Simulation summary

compound	space group	case	theory	remark	result
clean monoclinic HfO2(-111) slab	-	surface Hf atom (bonded to H and 6 O; 0.8 Å below the adsorbate-free surface's top heavy atom) beside reacted SiH4 (split into SiH3 (on O) and H (on Hf)), surface coverage 0.76 nm⁻²	r2SCAN ΔSCF on r2SCAN+rVV10 geometries	its lab check passed, but had no case like this; other products may be lower; less sure for a transition metal in a compound	core-level Hf 4f7/2 binding-energy shift (relative to the substrate's own line) -0.45 eV; initial-state part of the Hf 4f7/2 shift (relative to the substrate's own line) -0.53 eV; final-state (screening) part of the Hf 4f7/2 shift (relative to the substrate's own line) 0.08 eV
alpha-Al2O3	R-3c, no. 167	Zr_Al, charge 0, spin 1/2, about C1 symmetry, nucleus: O with 3 Al at 1.80 to 1.95 Å and 1 Zr at 2.07 Å, 2.07 Å from the atom with the most spin	r2SCAN on HSE06 geometries	in a test radical the isotropic part was over 25% off the all-electron value	isotropic ¹⁷O hyperfine coupling a -6.42 MHz; axial ¹⁷O hyperfine coupling b (A∥ = a + 2b) -6.41 MHz
α-cristobalite SiO2(101) terminated by 4.9 non-geminal single silanol groups per nm²	-	reaction O-Hf(NEtMe)2(OH)* + H2O → O-Hf(NEtMe)(OH)2* + HNEtMe (co-reactant's ligand exchange; following O-H* + Hf(NEtMe)4 → O-Hf(NEtMe)3* + HNEtMe and then O-Hf(NEtMe)3* + H2O → O-Hf(NEtMe)2(OH)* + HNEtMe; the grafted Hf is bonded to one O and one OH of the surface), lateral cell area of 1.63 nm²	r2SCAN+rVV10	-	Bader charge of the reacting Hf atom at the transition state 2.64 e; Bader charge of the reacting N atom at the transition state -1.25 e; Bader charge of the reacting O atom at the transition state -1.24 e; Bader charge of the reacting H atom at the transition state 0.56 e
amorphous In-Ga-Zn oxide (In:Ga:Zn = 4:2:3)	-	O atom (bonded to 1 In, 1 Ga and 1 Zn; 2.62 Å from the defect) at an O vacancy (charge +2; the missing O was bonded to 3 In; nearest metals In at 2.3 Å, In at 2.4 Å, In at 2.7 Å, Ga at 3.0 Å and Zn at 3.1 Å)	LAK on r2SCAN geometries	such values missed their lab check; a learned potential made the glass; includes a lasting rearrangement of the glass	quadrupole coupling C_Q of ¹⁷O 5.36 MHz
amorphous In-Ga-Zn oxide (In:Ga:Zn = 1:1:4)	-	O atom (bonded to 4 Zn; to 1 In and 3 Zn without the defect; 1.50 Å from the defect) at interstitial H (charge -1; as a hydroxyl; nearest metals Zn at 2.2 Å, Zn at 2.3 Å, In at 2.5 Å, Zn at 2.7 Å and Zn at 2.9 Å)	r2SCAN meta-GGA	not checked against measurements; a learned potential made the glass; metals trap two of the electrons, and in HSE06 such forms are almost never as stable as charge +1; includes a lasting rearrangement of the glass; without the cell's charged background, about 0.2 eV higher per unit of positive charge; with the core hole its sign may differ	initial-state O 1s binding-energy shift (relative to its element's mean in the defect-free film) -0.60 eV; initial-state O 1s binding-energy shift (relative to the same atom without the defect) -0.30 eV
H_i in amorphous InGaZnO4 with a low mass density of 5.53 g/cm³	-	number of atoms: 168, sample index: 7, Fermi level: CBM, reference: ½H2	DD-PBE0	a learned potential made the glass; the activation energy is too high, to judge by measurements	lowest formation energy plus long-range migration barrier (charge +1) 0.75 eV
gaseous GaCl(NMe2)⁺	-	singlet, cation of: chloro(dimethylamido)gallium	ωB97X-D3(BJ)	-	Hirshfeld charge on the Ga atom 0.85 e; Hirshfeld charge on the Cl atom 0.01 e; Hirshfeld charge on the dimethylamido ligand 0.14 e
gaseous MgH(NH2)	-	name: amidohydridomagnesium	CCSD(T)//ωB97X-D3(BJ)	not checked against measurements	vertical ionization energy 8.88 eV; adiabatic ionization energy 8.59 eV
freestanding (111)-oriented Hf0.5Zr0.5O2 thin film 8 cation layers thick, cut from the ferroelectric orthorhombic Pca2_1 phase	-	c-axis polarization, plane-by-plane Hf/Zr alternation, top and bottom each with 4 × (2 F in place of one O) per 45 Å² cell	r2SCAN+rVV10	not checked against measurements	mean bond length of F bound to 1 cation (at the polarization's negative face) 1.89 Å; mean Bader charge of F bound to 1 cation (at the polarization's negative face) -0.65 e; mean bond length of F bound to 2 cations (at the polarization's negative face) 2.18 Å; mean Bader charge of F bound to 2 cations (at the polarization's negative face) -0.74 e; mean bond length of F bound to 3 cations (at the polarization's negative face) 2.19 Å; mean Bader charge of F bound to 3 cations (at the polarization's negative face) -0.78 e
scission of chemisorbed CHCCHCHCHC into adsorbed CCHCHCHC and adsorbed CH on CsCl-type RuSi(110) with Ru/Si termination	-	-	rev-vdW-DF2	the barrier may be too low, as DFT didn't follow the whole path	C-C distance in the transition state (breaking bond) 2.05 Å; magnitude of the transition state's imaginary frequency (rigid slab) 284 cm-1; net Bader charge on the adsorbate in the transition state -2.90 e; zero-point correction to the forward barrier -0.09 eV
reaction Ir(C2H4)(Cp)* → Ir(Cp)* + C2H4* on Al/Ir-terminated IrAl(110)	-	-	r2SCAN+rVV10//rev-vdW-DF2	this method puts whole depositions too far uphill	reaction energy (each species adsorbed separately) -0.42 eV
otherwise H-covered Si(110)	-	reaction BH3(g) → BH2* + H* (dissociative adsorption) at two bonded surface atoms (bare Si and bare Si), 1.25 nm² cell	r2SCAN+rVV10	this method missed its lab check on barriers; a higher saddle may lie on the way; the saddle covers only a later part of the step	activation barrier (from the start of the path) 0.03 eV; transition-state energy (relative to the separated reactants) -1.92 eV; reverse barrier 0.30 eV